Computed values

monoclinic zinc bismuth antimonide (Zn2BiSb3) (#14), (2 0 -1)-oriented surface by r²SCAN (remark: perhaps lowered by a distortion) -> E_surf 0.4 J/m^2
orthorhombic lithium thorium antimonide (LiThSb2) (#57), (1 1 0)-oriented surface by r2SCAN+rVV10 -> E_surf 0.9 J/m^2
tetragonal cesium rubidium oxide (Cs2Rb4O) (#139), (1 0 5)-oriented surface by r²SCAN (remark: perhaps lowered by a distortion) -> E_surf 0.1 J/m^2
LiAlSiTe4 (I-4), (211) surface by r²SCAN -> E_surf 0.5 J/m^2
monoclinic La2Lu(BO3)3(0 1 1) slab (#14) by r²SCAN -> E_surf 0.8 J/m^2
tetragonal gallium tin antimonide (Ga4SnSb3) (#121), (2 1 3)-oriented surface by r²SCAN -> E_surf 0.6 J/m^2
hexagonal hafnium titanium nitride (HfTiN2) (#194), (10-12)-oriented surface by r²SCAN -> E_surf 2.0 J/m^2
hexagonal K3LiCuSiAs3(0001) slab (#174) by r2SCAN+rVV10 -> E_surf 0.6 J/m^2
tetragonal Be5Ge2Si3N10(1 0 0) slab (#115) by r²SCAN (remark: may be polar) -> E_surf 3.2 J/m^2
V2NH (P-3m1), (01-11) surface, another cut by PBEsol -> E_surf 1.2 J/m^2
cubic calcium scandium oxide (Ca3Sc4O8) (#212), (2 1 0)-oriented surface by r²SCAN -> E_surf 1.1 J/m^2
tetragonal ClF(1 0 3) slab (#107) by r2SCAN+rVV10 (remark: perhaps lowered by a distortion) -> E_surf 0.1 J/m^2
orthorhombic SnWO4(2 1 0) slab by r2SCAN+U (remark: perhaps lowered by a distortion) -> E_surf 0.5 J/m^2
chalcopyrite CdSiAs2(1 1 0) slab (#122) by r²SCAN -> E_surf 0.6 J/m^2
tetragonal neodymium bismuth oxide (Nd3Bi2O2) (#139), (1 0 3)-oriented surface by r2SCAN+rVV10 (remark: perhaps lowered by a distortion) -> E_surf 0.9 J/m^2
tetragonal iron ruthenium silicide (Fe4RuSi5) (#123), (1 1 0)-oriented surface, NM calculation by r²SCAN -> E_surf 1.7 J/m^2